Computed values

Within hybrid DFT (HSE06), Ag substituting for W in WGe2 in I4/mmm (1 in 9) (remark: doubtful: it includes the strain energy of another functional's geometry) is found to have a substitution energy E_sub of 2.41 eV. Scandium at the hafnium position (Sc(Hf)) in HfAg2RbCsSe4 in No. 3 (1 in 4) was studied in hybrid DFT (HSE06) (remark: doubtful: it includes the strain energy of another functional's geometry), where its substitution energy E_sub equals 1.01 eV.